crystal, symmetry, functional, remark, C44 [GPa], Poisson's ratio from the Hill-averaged bulk and shear moduli, polycrystalline P-wave velocity [km s⁻¹], vt (polycrystal) [km s⁻¹], Debye temperature (elastic) [K]
HfNbN2, P3m1, MACE-MPA-0 (machine-learned potential), doubtful: it relaxed to a cell whose proportions differ from the given one's by over 8%, 42.85, 0.411, 5.301, 2.064, 291.0